Within r2SCAN on r2SCAN+rVV10 geometries, a surface O atom (bonded to O and Si; 0.7 Å below the adsorbate-free surface's top heavy atom; one of 2 alike) beside reacted F2 (split into 2 × F (on Si)) on dried a-SiO2 with strained, exposed Si atoms and 1.4 free OH groups per nm² (adsorption density 0.69 nm⁻²) (remark: one small patch, and a learned potential made the glass; the surface is metastable, as it has a lower form; other products may be lower) is found to have a Bader charge of O (ground state) of -0.80 e.